Simulation summary

Formula; Space group; Method; Result
Br₆CrSnTl; P312; r2SCAN+U+rVV10 shifted to the HSE06 gap; "refractive index n (λ → ∞) 2.17; electronic contribution to the dielectric constant 4.71; refractive index at 589 nm 2.33; zero-frequency electronic birefringence Δn(0) 0.065; birefringence (λ = 589 nm) 0.056; direct absorption onset at α = 1 μm⁻¹ 1.94 eV"
BaNi5P2; Immm; r2SCAN meta-GGA; average imaginary part of the interband relative permittivity (800–2500 nm) 26
Au₄Ge₄Y₃; Immm; r2SCAN meta-GGA; (ρλ)_max (worst transport axis) 66.6 ×10⁻¹⁶ Ω m²
alpha-ThSi2-type lanthanum disilicide; -; r2SCAN meta-GGA; "N_5d(E_F) of La in states/(eV·La atom) 0.49; N_4f(E_F) of La in states/(eV·La atom) 0.15; N_3p(E_F) of Si in states/(eV·Si atom) 0.20"